Fe1 S2 Ti1(10-10) surface (P-3m1), 8.7 Å slab by GGA-PBE → net magnetization 0.6 Bohr magnetons per atom
Mn2AlB2 MAB phase (Cmmm) by r²SCAN → net magnetization 0.2 Bohr magnetons per atom
ordered Zr0.5Ti0.5Si, (100) thin film, thickness ≈ 8 Å, indices referred to the ordered cell, V substituted for the outermost Ti by GGA-PBE → net magnetization 0.2 Bohr magnetons per atom
Br4 Co1 Ni1 (P2/m) by RPBE → net magnetization 0.8 Bohr magnetons per atom
Ni5 Y1 (P6/mmm) by GGA-PBEsol → net magnetization 0.2 Bohr magnetons per atom
AuCrO2 (R-3m) by vdW-DF-C09 → net magnetization 0.8 Bohr magnetons per atom
Al3 Cu2, (0001) thin film, thickness ~10 Å, Co replacing the outermost Al atoms by GGA-PBEsol → net magnetization 0.3 Bohr magnetons per atom
alpha-Sr2VO4(001) surface, 6.3 Å slab by AM05 → net magnetization 0.1 Bohr magnetons per atom
Co1 Rh1(001) surface (C2/m), 7.9 Å slab by GGA-PBEsol → net magnetization 1.2 Bohr magnetons per atom
iron(II) selenide (P63mc) by GGA-PBE (remark: not the ground state) → net magnetization 1.8 Bohr magnetons per atom
Mn1 Zn1 (Pm-3m) by GGA-PBE (remark: not the ground state) → net magnetization 1.4 Bohr magnetons per atom
Se4 Sn1 V1 (C2/m) by PBE+D3(BJ) → net magnetization 0.1 Bohr magnetons per atom
Co1 Cu1(11-20) surface (P-6m2), 6.1 Å slab by GGA-PBE → net magnetization 0.9 Bohr magnetons per atom
Co1 Fe1 Pd1(110) surface (I4mm), 9.7 Å slab by GGA-PBEsol → net magnetization 1.6 Bohr magnetons per atom
O8 Ti3 V1 (Cm) by HSE03 → net magnetization 0.1 Bohr magnetons per atom
Co4 La1 Zn1 (P-6m2) by GGA-PBEsol → net magnetization 0.8 Bohr magnetons per atom
bcc iron(001) surface, 9.9 Å slab by GGA-PBE → net magnetization 2.5 Bohr magnetons per atom
Hf2 O8 Ti1 V1 (P-1) by HSE06+D3(BJ)-ATM → net magnetization 0.1 Bohr magnetons per atom
Fe6 Ge4 Li1(10-11) surface (R-3m), 8.4 Å slab by GGA-PBEsol (remark: not the ground state) → net magnetization 0.9 Bohr magnetons per atom
Co1 Ni1(10-10) surface (R-3m), 3.5 Å slab by GGA-PBEsol → net magnetization 1.3 Bohr magnetons per atom
Ba1 O6 Ru1 Sr1 Ti1 (P4mm) by GGA-PBE → net magnetization 0.1 Bohr magnetons per atom
Ni3Fe, (111) film, about 8 Å thick, with Pd for the outermost Ni by GGA-PBEsol (remark: doubtful) → net magnetization 0.2 Bohr magnetons per atom
Ni1 Pt2, (0001) thin film, film thickness ~13 Å, {111}-oriented with respect to the parent cubic axes, Ir in place of the outermost Pt by LDA (remark: doubtful) → net magnetization 0.4 Bohr magnetons per atom
iron digermanide(101) surface (I4/mcm), 9.4 Å slab by GGA-PBE (remark: not the ground state) → net magnetization 0.5 Bohr magnetons per atom